First-principles data

Task: estimate the r²SCAN+rVV10 result for the reaction Sr-O + HCl → Sr-Cl + H-O of one molecule with one Sr-O bond in amorphous SrTiO3 (at one 2.48 Å bond picked as typical, with the attacked Sr bonded to 6 O, and the leaving O to 1 Ti and 3 Sr at angles of 99°, 110° and 149° to the bond) (remark: this method missed its lab check on reaction energies; a learned potential made the glass; other bonds change too; the search is unsure in glasses with a metal; the molecule falls apart with no barrier; the attacked bond doesn't fully break).
Answer: ΔG of reaction at 25 °C, 1 bar per gas 0.22 eV, ΔG of reaction at 400 °C, 1 bar per gas 0.80 eV and ΔG of reaction at 900 °C, 1 bar per gas 1.54 eV